Calculated properties

compound	symmetry	theory	result
monoclinic PbBaK2F6	P2_1/c, #14	r2SCAN meta-GGA	avg. Bader charge (K) 0.89 e; avg. Bader charge (Ba) 1.70 e; avg. Bader charge (Pb) 1.58 e; avg. Bader charge (F) -0.84 e
RaTiO3	Pm-3m	r2SCAN meta-GGA	avg. Bader charge (Ra) 1.61 e; avg. Bader charge (Ti) 2.31 e; avg. Bader charge (O) -1.31 e
tetragonal Sn4AlPd3La2	P-4m2, #115	r2SCAN meta-GGA	avg. Bader charge (La) 1.56 e; avg. Bader charge (Pd) -0.99 e; avg. Bader charge (Al) 1.16 e; avg. Bader charge (Sn) -0.33 e
Sc6C2PSe3	C2/m	r2SCAN meta-GGA	avg. Bader charge (Sc) 1.72 e; avg. Bader charge (C) -2.23 e; avg. Bader charge (P) -1.80 e; avg. Bader charge (Se) -1.36 e
tetragonal Ga2Cu5Sc	P4/mmm, #123	r2SCAN meta-GGA	avg. Bader charge (Sc) 1.50 e; avg. Bader charge (Cu) -0.25 e; avg. Bader charge (Ga) -0.12 e
monoclinic ScBiNa2S4	P2/m, #10	r2SCAN meta-GGA	avg. Bader charge (Na) 0.87 e; avg. Bader charge (Bi) 1.40 e; avg. Bader charge (Sc) 1.90 e; avg. Bader charge (S) -1.26 e
Th6Mn23-type Fe23Y6	Fm-3m, #225	r2SCAN meta-GGA	avg. Bader charge (Y) 1.45 e; avg. Bader charge (Fe) -0.37 e
rhombohedral IrLi6O6	R-3, #148	r2SCAN meta-GGA	avg. Bader charge (Li) 0.90 e; avg. Bader charge (Ir) 2.23 e; avg. Bader charge (O) -1.27 e
CaAg2Ga6	Immm	r2SCAN meta-GGA	avg. Bader charge (Ca) 1.42 e; avg. Bader charge (Ag) -0.13 e; avg. Bader charge (Ga) -0.19 e
triclinic Mo2Ca5N7	P-1, #2	r2SCAN meta-GGA	avg. Bader charge (Ca) 1.50 e; avg. Bader charge (Mo) 1.93 e; avg. Bader charge (N) -1.62 e
YHf2NiCu2Al3	Amm2	r2SCAN meta-GGA	avg. Bader charge (Y) 1.59 e; avg. Bader charge (Hf) 1.44 e; avg. Bader charge (Ni) -2.88 e; avg. Bader charge (Cu) -2.07 e; avg. Bader charge (Al) 0.85 e
Sr2Ga3Sn	Fmmm	r2SCAN meta-GGA	avg. Bader charge (Sr) 1.38 e; avg. Bader charge (Ga) -0.60 e; avg. Bader charge (Sn) -0.96 e
hexagonal Al3CuMg3Si2	P-62m, #189	r2SCAN meta-GGA	avg. Bader charge (Mg) 1.61 e; avg. Bader charge (Cu) -2.90 e; avg. Bader charge (Al) 1.23 e; avg. Bader charge (Si) -2.81 e
Pd5Au2Bi	I4/mmm	r2SCAN meta-GGA	avg. Bader charge (Pd) -0.09 e; avg. Bader charge (Au) -0.12 e; avg. Bader charge (Bi) 0.70 e
orthorhombic Y2SrSe4	Cmcm, #63	r2SCAN+rVV10	avg. Bader charge (Sr) 1.53 e; avg. Bader charge (Y) 1.97 e; avg. Bader charge (Se) -1.37 e
tetragonal Sn3AuPd4Sr2	P-4m2, #115	r2SCAN meta-GGA	avg. Bader charge (Sr) 1.44 e; avg. Bader charge (Pd) -0.74 e; avg. Bader charge (Au) -0.60 e; avg. Bader charge (Sn) 0.22 e
rhombohedral Cu3Pt2	R-3m, #166	r2SCAN meta-GGA	avg. Bader charge (Pt) -0.33 e; avg. Bader charge (Cu) 0.22 e
monoclinic NpMg3Li2S6	C2/m, #12	r2SCAN meta-GGA	avg. Bader charge (Li) 0.91 e; avg. Bader charge (Mg) 1.71 e; avg. Bader charge (Np) 2.05 e; avg. Bader charge (S) -1.50 e
monoclinic Pu2MnTl3Se6	C2/m, #12	r2SCAN+rVV10	avg. Bader charge (Tl) 0.55 e; avg. Bader charge (Mn) 1.20 e; avg. Bader charge (Pu) 1.75 e; avg. Bader charge (Se) -1.06 e
monoclinic GaK3Se3	P2_1/c, #14	r2SCAN+rVV10	avg. Bader charge (K) 0.80 e; avg. Bader charge (Ga) 1.03 e; avg. Bader charge (Se) -1.15 e
La3PtCu3	Imm2	r2SCAN meta-GGA	avg. Bader charge (La) 1.33 e; avg. Bader charge (Pt) -1.45 e; avg. Bader charge (Cu) -0.84 e
tetragonal RuTa2Zr2	I4/mmm, #139	r2SCAN meta-GGA	avg. Bader charge (Zr) 1.23 e; avg. Bader charge (Ta) -0.40 e; avg. Bader charge (Ru) -1.67 e
Nb3Cu3C	Fd-3m	r2SCAN meta-GGA	avg. Bader charge (Nb) 1.12 e; avg. Bader charge (Cu) -0.46 e; avg. Bader charge (C) -1.98 e
Sr2Pd4Bi3	Cmce	r2SCAN meta-GGA	avg. Bader charge (Sr) 1.38 e; avg. Bader charge (Pd) -0.63 e; avg. Bader charge (Bi) -0.08 e